formula	symmetry	system	functional	remark	result
CoFe	Pm-3m	(110) surface, 7.7 Å film	EAM (force field)	-	surface energy 1.75 J/m²
YMn6SnGe5	P-6m2	-	MACE-MPA-0 (machine-learned potential)	-	volume 15.3 Å³ per atom
ordered Na₀.₅K₀.₅Cl	P4/mmm, tetragonal	neutral missing chlorine atom (next to 4 K and 2 Na), 32-atom supercell, elemental reference states	DFT-r2SCAN	-	formation energy 4.76 eV
(112̄0)-oriented Cd₂ZnSeTe₂ surface	P3m1, trigonal	slab thickness = 8.8 Å	DFT-PBEsol	-	electron affinity 3.97 eV
Cr3Si-type Nb₃Al	-	magnesium substituting for aluminum, with 25% magnesium	DFT-PBEsol	-	density of states within about 0.4 eV of the Fermi level 1.265 states/eV per atom
In₂GaTe₄	P3m1, trigonal	two-dimensional crystal, number of layers: 1	DFT-r2SCAN	-	density of states within about 0.2 eV of the Fermi level 0.499 states/eV per atom
TiMoCo	Ima2	-	EAM (force field)	-	shear modulus (Hill average) 76.05 GPa; Young's modulus (Hill average) 200.3 GPa; Poisson's ratio (Hill average) 0.317; longitudinal speed of sound in a polycrystal 6.125 km/s; transverse speed of sound in a polycrystal 3.170 km/s; elastic Debye temperature 430.0 K
NbWMo2	Cmm2	neutral W vacancy, 36-atom cell, from the pure elements	DFT-r2SCAN	doubtful: it includes the strain energy of another functional's geometry	formation energy 4.16 eV